Calculations on Al₂PAs in No. 156 (+1.2% (0001) biaxial strain) with PBEsol+D3(BJ) yield a total energy per atom referenced to zero strain of 3.380 meV/atom and a mean in-plane stress (negative in compression) of 2.107 GPa.
Calculations on Cs₂AgSbI₆ in No. 123 (ε_[110] = -2.25%, uniaxial) with PBE yield a total energy per atom referenced to zero strain of 1.379 meV/atom and an axial stress under uniaxial loading (tensile positive) of -0.433 GPa.
Calculations on NiCu7 in C2/m (+2.4% biaxial strain in the (001) plane) with EAM (force field) yield a total energy per atom referenced to zero strain of 10.97 meV/atom and a mean in-plane stress (negative in compression) of 6.025 GPa.
Calculations on fluorite-type CoSi₂ in No. 225 (-1.5% (001) biaxial strain) with GFN1-xTB (tight binding) yield a total energy per atom referenced to zero strain of 2.663 meV/atom and a mean in-plane stress (negative in compression) of -2.129 GPa.